Calculated properties

We ran OrbMol (a learned potential, on PBE0 structures) on the insertion CHCl + H$_3$Si–GeH$_3$ → H$_3$Si–CHCl–GeH$_3$ and found that its barrier to insertion is 0.66 kJ mol⁻¹, its energy of reaction is -361.97 kJ mol⁻¹ and its singlet–triplet splitting of the attacking species is 23.38 kJ mol⁻¹.
We ran OrbMol (a learned potential, on PBE0 structures) on the insertion of GeCl(NH2) into H3C-SiH3 and found that its barrier to insertion is 176.72 kJ mol⁻¹ and its energy of reaction is -39.31 kJ mol⁻¹.
When GaH insertion into ClH$_2$Si-F is calculated with OrbMol (a learned potential, on PBE0 structures), the barrier to insertion is 75.84 kJ mol⁻¹ and the energy of reaction is -19.51 kJ mol⁻¹.
When the insertion AlCl + H$_3$Si–SnH$_3$ → H$_3$Si–AlCl–SnH$_3$ is calculated with ωB97M-V (PySCF, basis: jun-cc-pV(Q+d)Z), the barrier to insertion is 102.26 kJ mol⁻¹, the energy of reaction is -61.36 kJ mol⁻¹ and the singlet–triplet splitting of the attacking species is 318.81 kJ mol⁻¹.